{"compound": "gas-phase ion-pair formation e⁻ + MnCp(C2H4)(CO)2 → MnCp(CO)2⁻ + C2H4⁺ + e⁻", "method": "r2SCAN-D4//ωB97X-D3(BJ)", "remark": "not checked against measurements; the double hybrid and the other functionals disagree", "thermodynamic threshold energy at 0 K [eV]": 10.03}